## NiGaF₅ (P2₁2₁2)
r2SCAN+U results
formation enthalpy: -2.64 eV/atom

## Cr₂GaGe (P4/mmm)
r²SCAN results
net magnetization: 0.00 μB per atom